First-principles data

crystal; system; theory; remark; min. Cu-Cu bond distance [angstrom]; longest Cu–Cu bond length [angstrom]; Cu–C bond length to the adsorbate [angstrom]
clean Cu(111) surface; "surface Cu atom (bonded to 9 Cu, and to C of the adsorbate; 0.1 Å above the adsorbate-free surface's top heavy atom; one of 3 alike) beside the adsorbed product of the step AlMe3 → AlMe2* + Me*, surface concentration Γ = 1.14 nm⁻²"; r²SCAN+rVV10; the product may have lower forms; 2.51; 2.57; 2.21